Task: estimate the r2SCAN+rVV10 result for a single Cr atom adsorbed on Pd(111) (remark: this method missed its lab check on metal adatoms; the slab's magnetism may be an artefact).
Answer: Ead, free-atom reference (negative for exothermic adsorption) -3.113 eV

Task: estimate the r2SCAN+rVV10 result for polar o-Hf₀.₅Zr₀.₅O₂ with 6.25% of the cations replaced by Ba and 3.12% of the O sites left vacant as compensation ((001) film, 0% biaxial strain, Hf₁₅Zr₁₅Ba₂O₆₂ SQS cell, homogeneous polarization switching via Pbcm with O crossing the cation planes) (remark: this method missed its lab check; real films switch at far lower fields).
Answer: Ec (intrinsic, max. path slope, forward) 16.5 MV/cm and Ec,int from the path's maximum slope, backward direction 16.8 MV/cm